Computed values

crystal, symmetry, case, theory, remark, result
L12-ordered Au3Cu, -, -, optB88-vdW, doubtful, density of states N(E) averaged over approximately EF ± 0.2 eV 0.331 states/eV per atom
NbPd2, Immm, at 12 GPa, HSE06 hybrid DFT, -, density of states N(E) averaged over approximately EF ± 0.2 eV 0.462 states/eV per atom; mean magnitude of the group velocity on the Fermi surface 7.183 10⁵ m/s
MAX-phase Mo2GaC, -, "[11-20] axis strained by +1.5%, remaining dimensions unchanged", r2SCAN+rVV10, -, density of states N(E) averaged over approximately EF ± 0.2 eV 0.547 states/eV per atom
ScPd2Sb, Fm-3m, -, DFT (PBEsol), -, density of states N(E) averaged over approximately EF ± 0.2 eV 0.344 states/eV per atom; mean magnitude of the group velocity on the Fermi surface 4.726 10⁵ m/s
LaZr2Pd2, I4/mmm, -, DFT (PBEsol), -, density of states N(E) averaged over approximately EF ± 0.2 eV 0.755 states/eV per atom
Mo3NP, Cmcm, -, HSE06 hybrid DFT, -, density of states N(E) averaged over approximately EF ± 0.2 eV 0.560 states/eV per atom
W3Pt2, P63/mmc, -, WC, -, density of states N(E) averaged over approximately EF ± 0.2 eV 1.183 states/eV per atom
Sr4Rh2Au2CN, I4/mmm, -, DFT (PBEsol), -, density of states N(E) averaged over approximately EF ± 0.2 eV 0.307 states/eV per atom; arithmetic mean of the Voigt and Reuss shear moduli 36.58 GPa; Hill-averaged Young's modulus 94.07 GPa; C11 95.75 GPa; C12 48.94 GPa; C13 31.57 GPa